Calculated properties

| Compound | System | Theory | Remark | Result |
|---|---|---|---|---|
| amorphous indium gallium oxide with an atomic In:Ga ratio of 3:1 | In atom (bonded to 6 O; 3.80 Å from the defect) at interstitial H (charge +1; as a hydroxyl; nearest metals Ga at 2.4 Å, In at 2.5 Å, Ga at 2.5 Å, In at 2.6 Å and In at 3.3 Å) | r²SCAN | not checked against measurements; a learned potential made the glass; without the cell's charged background, about 0.2 eV higher per unit of positive charge; with the core hole its sign may differ | initial-state contribution to the In 1s binding energy shift from the average over In atoms in the defect-free film 0.07 eV; In 1s BE shift (initial state only, same atom, defective minus pristine) 0.01 eV |
| gaseous InMe3(OMe2) | name: (dimethyl ether)trimethylindium | PBE0-D3(BJ)//ωB97X-D3(BJ) | not checked against measurements | vertical ionisation energy (VIE) 8.27 eV; adiabatic ionization potential 7.30 eV |